r²SCAN gives Os₂B₃ (P6₃/mmc, hexagonal) a DOS at the Fermi level (SOC included) of 0.17 per eV per atom and a cohesion energy calculated with SO coupling of 7.08 eV/atom. r²SCAN gives YTa₆Sn₆ (P6/mmm, hexagonal) a DOS at the Fermi level (SOC included) of 0.16 per eV per atom. r²SCAN predicts that Ba₅Sn₄ (C2/m, monoclinic) has a DOS at the Fermi level (SOC included) of 0.19 per eV per atom. r²SCAN predicts that Ta₂Fe₃Co (P6₃/mmc, hexagonal) has a DOS at the Fermi level (SOC included) of 0.96 per eV per atom and a cohesion energy calculated with SO coupling of 5.68 eV/atom. r²SCAN gives DyPtGe (Pnma) a DOS at the Fermi level (SOC included) of 0.40 per eV per atom. r²SCAN predicts that ScPtIn₅ (P4/mmm, tetragonal) has a DOS at the Fermi level (SOC included) of 0.40 per eV per atom. r²SCAN gives La6RuIr2Pd (R3) a DOS at the Fermi level (SOC included) of 0.48 per eV per atom. r²SCAN predicts that CrAu₁₄In (Amm2, orthorhombic) has a DOS at the Fermi level (SOC included) of 0.31 per eV per atom. r²SCAN gives ZrAuZnGa (Pmmm) a DOS at the Fermi level (SOC included) of 0.43 per eV per atom. r²SCAN predicts that La₅Sn₂Si₂ (Cmce, orthorhombic) has a DOS at the Fermi level (SOC included) of 0.34 per eV per atom. r²SCAN predicts that La2PtZn3Ge4 (P-4m2) has a DOS at the Fermi level (SOC included) of 0.29 per eV per atom. r²SCAN predicts that Y₂RhIrB₂N₂ (P4̄m2, tetragonal) has a DOS at the Fermi level (SOC included) of 0.19 per eV per atom and a cohesion energy calculated with SO coupling of 6.52 eV/atom. r²SCAN predicts that La₂YPt₉ (R3̄m, rhombohedral) has a DOS at the Fermi level (SOC included) of 0.83 per eV per atom and a cohesion energy calculated with SO coupling of 5.79 eV/atom. r²SCAN gives TiRh2Au (P4/mmm) a DOS at the Fermi level (SOC included) of 0.70 per eV per atom. r²SCAN predicts that Ta2Co2Rh (P4/mbm) has a DOS at the Fermi level (SOC included) of 0.73 per eV per atom and a cohesion energy calculated with SO coupling of 6.16 eV/atom. r²SCAN gives FeNi₂Ir (P4/mmm, tetragonal) a DOS at the Fermi level (SOC included) of 0.59 per eV per atom and a cohesion energy calculated with SO coupling of 5.15 eV/atom.